Simulation summary

Calculations on Bi₄AlGa₃O₁₂ [P2] with HSE06 yield a calculated energy gap of 3.2 eV.